Q: What does HSE06 give for tantalum vanadium selenide (Ta2VSe6) [C2/m]?
A: The calculated direct band gap is 0.40 eV.